Computed values

Compound  Symmetry  System  Method  Remark  Surface energy [J/m2]  measured
RuNiAl₂  P4/mmm  (110) surface plane, 10.5-Å-thick slab  DFT (PBEsol)  -  2.21  -
AgAl₃  C2/m  (001) surface plane, 5.0-Å-thick slab  DFT (PBE)  -  0.65  -
CaPd₂As₂  I4/mmm  (100) surface plane, 8.6-Å-thick slab  r2SCAN meta-GGA  -  0.88  -
zinc-blende gallium arsenide  F4̄3m  (110) surface plane, 16.3-Å-thick slab  MACE-MPA-0 (machine-learned potential)  -  0.57  surface energy = 0.76 J/m² ((110) face, fracture surface energy)
scrutinyite-type tin dioxide  -  (100) surface plane, 9.6-Å-thick slab  PW91  doubtful: it includes the strain energy of another functional's geometry  1.66  -
MnFe2Ni9  P-3m1  (0001) surface, 12.1 Å film  MEAM (force field)  -  1.82  -
V₂TaMoC₄  C2/m  (010) surface plane, 4.5-Å-thick slab  DFT (PBEsol)  -  3.36  -
gamma-CuTi-type ZrAg  -  (001) surface plane, 6.5-Å-thick slab  MEAM (force field)  -  2.31  -
MnP-type zirconium monotelluride  Pnma  (010) surface plane, 7.5-Å-thick slab  DFT-LDA  -  1.18  -
TiTaSi₄  F222  (110) surface plane, 8.3-Å-thick slab  DFT (PBEsol)  -  2.71  -
Cu₂Al₃  R3̄m  (101̄1) surface plane, 9.8-Å-thick slab  DFT (PBEsol)  doubtful: it includes the strain energy of another functional's geometry  1.36  -
ZrV₂CN₂  P3m1  (112̄0) surface plane, 7.6-Å-thick slab  PET-OMat-S (machine-learned potential)  -  2.04  -
ordered Ta₀.₅Nb₀.₅P  Pc  (010) surface plane, 14.1-Å-thick slab  r2SCAN meta-GGA  -  2.42  -
hcp manganese  -  (0001) surface plane, 4.0-Å-thick slab  DFT (PBEsol)  doubtful  3.01  -
Al2GaB3N3P3  P31m  (10-10) surface, 4.8 Å film  r2SCAN meta-GGA  doubtful: it includes the strain energy of another functional's geometry  1.51  -
Pt2GeSi  P4mm  (110) surface, 7.3 Å film  DFT (PBE)  doubtful: it includes the strain energy of another functional's geometry  0.55  -
NaZnAs  P4/nmm  (100) surface plane, 6.2-Å-thick slab  PET-OMAD-S+D3(BJ) (machine-learned potential)  -  0.92  -
Mg₄AlSb  R3̄m  (112̄0) surface plane, 9.4-Å-thick slab  DFT (PBEsol)  -  0.63  -
Hf₂CN  R3̄m  (112̄0) surface plane, 6.4-Å-thick slab  PET-OMAD-S (machine-learned potential)  -  3.23  -
LuCoTeSe  P3m1  (112̄0) surface plane, 7.5-Å-thick slab  revPBE  doubtful: it includes the strain energy of another functional's geometry  0.66  -
TiFeB2  Pmn21  (100) surface, 7.5 Å film  r2SCAN meta-GGA  not the ground state; doubtful: it includes the strain energy of another functional's geometry  3.37  -
In₃Al₃SbP₂As₃  P31m  (101̄0) surface plane, 18.6-Å-thick slab  r2SCAN meta-GGA  -  0.61  -
SrYCoO₄  I4mm  (100) surface plane, 5.5-Å-thick slab  MACE-MPA-0 (machine-learned potential)  -  1.04  -
Si3C  Pmn21  (100) surface, 6.7 Å film  PET-OMat-S (machine-learned potential)  -  1.30  -